Simulation summary

| compound | symmetry | theory | remark | theoretical smallest direct band-gap energy E_g,dir [eV] |
|---|---|---|---|---|
| Tm2(CO3)3 | I213 | r2SCAN | 4f levels left out | 6.70 |
| BaDy2CoO5 | Pnma | HSE06 | 4f levels left out | 3.85 |